Simulation summary

Q: What does PBE0-D3(BJ)//ωB97X-D3(BJ) give for ion-pair production in the gas phase (e + Ru(CO)2(PH3) → PH3⁺ + Ru(CO)2⁻ + e) (remark: not checked against measurements)?
A: The minimum energy thermochemically required for the reaction at 0 K is 9.81 eV.

Task: estimate the ωB97M-V//ωB97X-D3(BJ) result for dissociative electron capture by gaseous IrBr(CO)3 to give Ir(CO)3⁻ and atomic bromine (remark: not checked against measurements).
Answer: minimum energy thermochemically required for the reaction at 0 K 1.05 eV

Task: estimate the r2SCAN-D4//ωB97X-D3(BJ) result for the gas-phase dissociative ionization e⁻ + ZnMeBr → ZnMe⁺ + Br + 2 e⁻ (remark: not checked against measurements).
Answer: minimum energy thermochemically required for the reaction at 0 K 11.57 eV

Task: estimate the PBE0-D3(BJ)//ωB97X-D3(BJ) result for the gas-phase dissociative ionization e⁻ + InHMeCl → InMeCl + H⁺ + 2 e⁻ (remark: not checked against measurements).
Answer: minimum energy thermochemically required for the reaction at 0 K 16.39 eV

Q: What does PBE0-D3(BJ)//ωB97X-D3(BJ) give for the gas-phase dissociative electron attachment e⁻ + ZnMe(dmp) → ZnMe⁻ + dmp (dmp: 3-dimethylaminopropyl) (remark: not checked against measurements)?
A: The minimum energy thermochemically required for the reaction at 0 K is 2.43 eV.

Task: estimate the PBE0-D3(BJ)//ωB97X-D3(BJ) result for the gas-phase ion-pair formation e⁻ + AlMeBr → AlMe⁺ + Br⁻ + e⁻ (remark: not checked against measurements).
Answer: minimum energy thermochemically required for the reaction at 0 K 7.47 eV

Task: estimate the CCSD(T)//ωB97X-D3(BJ) result for dissociative electron capture by gaseous MoCl4 to give MoCl3⁻ and atomic chlorine (remark: not checked against measurements).
Answer: minimum energy thermochemically required for the reaction at 0 K 0.85 eV

Task: estimate the B2GP-PLYP-D3(BJ)//ωB97X-D3(BJ) result for the gas-phase ion-pair formation e⁻ + GaMe(NEt2) → Ga(NEt2)⁺ + CH3⁻ + e⁻ (remark: not checked against measurements).
Answer: minimum energy thermochemically required for the reaction at 0 K 8.36 eV

Task: estimate the PBE0-D3(BJ)//ωB97X-D3(BJ) result for the gas-phase dissociative electron attachment e⁻ + Si(vinyl)Cl2 → SiCl2⁻ + C2H3 (remark: not checked against measurements).
Answer: minimum energy thermochemically required for the reaction at 0 K 1.20 eV

Q: What does PBE0-D3(BJ)//ωB97X-D3(BJ) give for the gas-phase ion-pair formation e⁻ + GaCl3(OMe2) → GaCl2(OMe2)⁺ + Cl⁻ + e⁻ (remark: not checked against measurements)?
A: The minimum energy thermochemically required for the reaction at 0 K is 7.44 eV.

Q: What does CCSD(T)//ωB97X-D3(BJ) give for dissociative ionization of gas-phase SeOF by electron impact to give SeO⁺ + F + 2e⁻ (remark: not checked against measurements)?
A: The minimum energy thermochemically required for the reaction at 0 K is 13.27 eV.

Q: What does r2SCAN-D4//ωB97X-D3(BJ) give for the gas-phase electron-impact dissociative ionization SeO2(OH)2 + e⁻ → O⁺ + SeO(OH)2 + 2e⁻ (remark: not checked against measurements)?
A: The minimum energy thermochemically required for the reaction at 0 K is 16.28 eV.

Q: What does PBE0-D3(BJ)//ωB97X-D3(BJ) give for the gas-phase dissociative ionization e⁻ + Zr(OMe)4(NH3) → Zr(OMe)4 + NH3⁺ + 2 e⁻ (remark: not checked against measurements)?
A: The minimum energy thermochemically required for the reaction at 0 K is 10.51 eV.

Q: What does PBE0-D3(BJ)//ωB97X-D3(BJ) give for the gas-phase dissociative ionization e⁻ + AlCl2(hfac) → AlCl2⁺ + hfac + 2 e⁻ (hfac: hexafluoroacetylacetonato) (remark: not checked against measurements)?
A: The minimum energy thermochemically required for the reaction at 0 K is 13.69 eV.

Task: estimate the CCSD(T)//ωB97X-D3(BJ) result for the dissociative (e,2e) ionization of gas-phase AlCl3(AsH3) to AsH3⁺ and neutral AlCl3 (remark: not checked against measurements).
Answer: minimum energy thermochemically required for the reaction at 0 K 10.30 eV

Q: What does ωB97M-V//ωB97X-D3(BJ) give for the gas-phase ion-pair formation e⁻ + CoF → Co⁺ + F⁻ + e⁻ (remark: not checked against measurements; a ground state's spin is unsure; spin-contaminated)?
A: The minimum energy thermochemically required for the reaction at 0 K is 8.78 eV.